DFT results

crystal; system; functional; remark; average back-bond ICOHP to Rh before surface modification (bonds that stay intact, surface Rh that receives 1 added S) [eV]; post-modification mean ICOHP of surviving Rh-Rh back bonds at surface Rh bonded to 1 added S [eV]
initially clean Rh(111) after adsorption of 12.1 S atoms per nm²; periodic surface cell, 0.75 nm² in area; r2SCAN+rVV10; "a rebuilt layer, which a real surface needn't reach; from a provisional projection; r2SCAN+rVV10's magnetism here may be an artefact"; -1.23; -1.11